PBEsol + harmonic transition-state theory on rescaled r2SCAN geometries and vibrations gives O diffusing interstitially in Al [Fm-3m] (p(O2) = 1 bar, dilute-solution approximation, compound formation neglected) (remark: the same calculation in r2SCAN missed its lab check on diffusivities; beyond the dilute limit, so only a formal value) a log10 of the permeability in atoms/(m s) (100 °C) of 50.4, a log10 of the permeability in atoms/(m s) (400 °C) of 36.2 and a log10 of the permeability in atoms/(m s) (800 °C) of 29.7.
ωB97M-V//r2SCAN+rVV10 gives SiMe3(NEt2) adsorbed on amorphous SiO2 with 4.1 F per nm² (molecular adsorption, coverage 0.69 nm⁻²) (remark: not checked against measurements; one small patch, and a learned potential made the glass; the surface is metastable, as it has a lower form) an adsorption energy (negative if bound) of -0.72 eV.
rev-vdW-DF2 on r2SCAN+rVV10 geometries gives single Li atom on freestanding 1H-MoSe2 monolayer with one Se vacancy in the top Se layer (remark: the same calculation in r2SCAN+rVV10 missed its lab check) a binding energy (at its deepest site, against the free atom, positive if bound) of 2.40 eV and an energy relative to an adatom on the pristine sheet (at its deepest site) of -1.00 eV.
r2SCAN gives an O atom (bonded to 4 In; 3.00 Å from the defect) at interstitial H (charge +1; as a hydroxyl; nearest metals In at 2.4 Å, In at 2.4 Å, In at 2.8 Å, In at 2.9 Å and In at 3.3 Å) in amorphous In2O3 (remark: such values missed their lab check; a learned potential made the glass) a quadrupole coupling C_Q of ¹⁷O of 2.79 MHz and a field-gradient asymmetry η of 0.43.
r2SCAN predicts that interfacial Ta in the Ru(0001)/Ti(0001) coincidence cell (1 solute per 1.01 nm², 16:13 surface unit cell match, twist angle 13.9°, Ti strain 2.2% and 2.2%) (remark: not checked against measurements; an idealized interface, with no sites tried inside the Ti; the conductor would break within itself first) has a free-surface segregation energy from a substitutional site in bulk Ru (negative if bound) (solute on the Ru fracture surface) of -0.56 eV.
HSE06 (partly with r2SCAN force constants) + T-matrix and Boltzmann transport gives a Si_Ge center in rutile GeO2 (uncharged defects at 1E20/cm3, 300 K, relaxation-time approx.) (remark: the same calculation in r2SCAN missed its lab check) a phonon frequency (below which 50% of the heat is carried) of 3.9 THz and a phonon mean free path (below which 50% of the heat is carried) of 75 nm.
optB88-vdW//r2SCAN+rVV10 gives the reaction Mo(PhEt)2 → Mo(PhEt)* + PhEt* (Mo(PhEt)2 = bis(ethylbenzene)molybdenum) at a full inhibitor layer of pyridine (bound by pyridine → C5H4N* + ½ H2; 4.5 per nm²), less one molecule per cell, on pristine (100) surface of TiN (surface cell area 1.78 nm²) (remark: not checked against measurements; from a constrained structure, not a true saddle) an activation barrier (from the adsorbed state) of 5.30 eV.
r2SCAN gives SnO2 (P42/mnm) with Zr on 4.17% of the Sn sites (1.1×10²¹ cm⁻³) (periodic array of neutral dopants, at the undoped r2SCAN lattice, no spin-orbit coupling) (remark: not checked against measurements) a computed band gap of the undoped host of 1.787 eV and a computed gap between the doped cell's filled and empty bands (at the sampled k-points) of 1.976 eV.
HSE06 on r2SCAN geometries predicts that an O atom (neighbours Zn at 1.95 Å (which has 3 O), Zn at 1.96 Å (4 O), Zn at 2.10 Å (4 O), Zn at 2.17 Å (5 O); 2.36 Å from the defect) at an O vacancy (charge +1; the missing O was bonded to 1 Ga and 2 Zn; nearest metals Zn at 1.5 Å, Zn at 1.8 Å, Ga at 2.9 Å, Zn at 3.0 Å and Zn at 3.5 Å) in amorphous Ga-Zn-O with Ga:Zn = 1:5 (remark: not checked against measurements; a learned potential made the glass; it may ionize in a larger cell; this form is never the stable one in HSE06) has an isotropic ¹⁷O hyperfine coupling of -66.5 MHz, a principal ¹⁷O hyperfine value (smallest in size) of -56.1 MHz, a principal ¹⁷O hyperfine value (middle in size) of -56.4 MHz and a principal ¹⁷O hyperfine value (largest in size) of -87.1 MHz.
r2SCAN predicts that the Cl_O–H_i pair in α-Al2O3 (q = 0) has a Bader charge of Al (one atom 0.8 Å from the defect's centre) of 2.47 e, a Bader charge of O (mean over 2 atoms 1.6 Å from the defect's centre) of -1.67 e, a Bader charge of O (one atom 2.4 Å from the defect's centre) of -1.67 e, a Bader charge of Al (one atom 2.5 Å from the defect's centre) of 2.49 e, a Bader charge of O (mean over 2 atoms 2.6 Å from the defect's centre) of -1.67 e and a Bader charge of O (one atom 2.7 Å from the defect's centre) of -1.65 e.
scalar-relativistic r2SCAN predicts that an isolated neutral He–Ba atom pair (collision: head-on, energy: CM frame, electronic state: lowest found) (remark: not checked against measurements) has a distance of closest approach (at 1000 eV) of 0.2951 Å and a distance of closest approach (at 3000 eV) of 0.1714 Å.
LAK on r2SCAN geometries gives an O atom (bonded to 2 In and 1 Ga at 1.86 to 2.13 Å) (the lower in coupling of 2 such) in amorphous 1:2:1 indium-gallium-zinc oxide (quenched sample no. 4, free of defects) (remark: such values missed their lab check; a learned potential made the glass) a quadrupole coupling C_Q of ¹⁷O of 4.18 MHz.
HSE06 on r2SCAN geometries predicts that a Zn atom (bonded to 4 O; 3.73 Å from the defect) at an O vacancy holding one H (charge +1; as H on metal; the missing O was bonded to 1 In, 1 Ga and 1 Zn; nearest metals Zn at 1.8 Å, Ga at 2.2 Å, In at 2.2 Å, Ga at 3.2 Å and Zn at 3.7 Å) in low-density non-crystalline InGaZnO4 (mass density 4.75 g/cm³) (remark: such values missed their lab check; a learned potential made the glass) has a quadrupole coupling C_Q of ⁶⁷Zn of -18.5 MHz.
RPBE + transition-state theory with r2SCAN vibrations predicts that a V_Au center in AuAl [P2_1/m] (lattice parameter β = 92 deg) (remark: the same calculation in r2SCAN missed its lab check on diffusion in compounds; a lower path may exist; the path runs obliquely to this direction) has a log10 of the defect's own diffusion coefficient in cm²/s at 300 °C (across (001)) of -10.5.
r2SCAN predicts that a Ga atom (bonded to 4 O; 3.86 Å from the defect) at interstitial H (charge -1; as H on metal; nearest metals Ga at 1.5 Å, Ga at 2.3 Å, Ga at 3.0 Å, Ga at 3.4 Å and Ga at 3.5 Å) in amorphous Ga2O3 (a-Ga2O3) (remark: such values missed their lab check; a learned potential made the glass; usually not the lowest form at this charge; includes a lasting rearrangement of the glass) has a quadrupole coupling C_Q of ⁷¹Ga of -12.9 MHz and a field-gradient asymmetry η of 0.57.
ωB97M-V//ωB97X-D3(BJ) gives gaseous SiBr4 (name: silicon tetrabromide) a Br 4p share of the orbital emptied by vertical ionization of 100 % and a root-mean-square radius of the orbital emptied by vertical ionization of 2.4 Å.